Calculated properties

Calculations on the (11-20) surface of PbSn (space group R-3m) (6.8 Å film) with PBEsol yield a mean nearest-neighbour (NN) spacing of 3.105 Å, a film thickness measured between the outermost atomic centers of 4.737 Å and a shortest interatomic distance d_min of 3.008 Å. Experimentally, the (110) surface of InP (F-43m) has an electron affinity of 4.38 eV (single crystal, (110) face, photoelectric threshold minus gap). Calculations on the (110) surface of zinc-blende InP (space group F-43m) (8.3 Å film) with HSEsol yield a CBM depth below vacuum of 3.78 eV. Calculations on a two-dimensional crystal of GeSSe (space group P2/m) (1 layer) with LDA yield a work function of 5.76 eV. Calculations on Pt2GeSi (space group Pmc2_1) with LDA yield a DOS within ~0.2 eV of E_F of 0.228 states/eV per atom. With SevenNet-0+D3(BJ) (machine-learned potential), we obtain for In2SeS (space group R3m) (remark: without LO-TO splitting) a top zone-centre optical mode of 270 cm^-1. With PET-OMat-S (machine-learned potential), we obtain for La2AlPt3 (space group R-3m) a B_0 of 118 GPa. With PBE, we obtain for a (0001)-oriented film of elemental silver (about 12 Å thick, with In for the outermost Ag) a work function of 3.82 eV. With r2SCAN, we obtain for Ge2Sb4Se3Te5 (space group Cm) a calculated energy gap of 0.48 eV.